{"compound": "trigonal Tl2MnTeO6", "space_group": "P-31c, trigonal", "method": "r²SCAN+rVV10", "magnetic moment per atom [μ_B/atom]": 0.00}
{"compound": "β-BaCu2S2", "method": "r²SCAN", "density ρ [g cm⁻³]": 5.71, "cohesive energy E_c [eV atom⁻¹]": 4.26}
{"compound": "V2SBr4", "space_group": "C2/c", "system": "bands: r2scan", "method": "r²SCAN", "frontier d-electron bandwidth W [eV]": 1.16, "maximum hopping amplitude t_max of the frontier d bands [eV]": 0.182, "effective lattice dimensionality set by the strong intersite hopping amplitudes": 3, "spread in frontier d-orbital energies ε_d [eV]": 0.15}
{"compound": "tetragonal lanthanum niobate", "space_group": "I41/amd, tetragonal", "method": "PBE", "density ρ [g cm⁻³]": 4.88, "E_hull (compound itself excluded from the hull) [meV atom⁻¹]": 38, "cohesive energy E_c [eV atom⁻¹]": 7.07, "experiment": "LaNbO4 (monoclinic, C2/c): density 5.906 g/cm³ (powder, X-ray density, XRD unit cell)"}
{"compound": "Sr3CoO5", "space_group": "P63", "method": "r²SCAN+U", "heat of formation [eV atom⁻¹]": -2.42}
{"compound": "tetragonal Mn2NiBe", "space_group": "P4mm, tetragonal", "method": "r²SCAN+rVV10", "volume per atom [A^3/atom]": 11.3}
{"compound": "orthorhombic lithium metaborate", "space_group": "Pna21, orthorhombic", "system": "gap: HSE06, wavelength: 589, thickness: 500", "method": "an independent-particle absorption spectrum (r²SCAN, shifted to HSE06's gap)", "ν_d": 108.7}
{"compound": "tetragonal Ti3Fe9Si4", "space_group": "P4/mmm, tetragonal", "method": "r²SCAN", "heat of formation [eV atom⁻¹]": -0.41}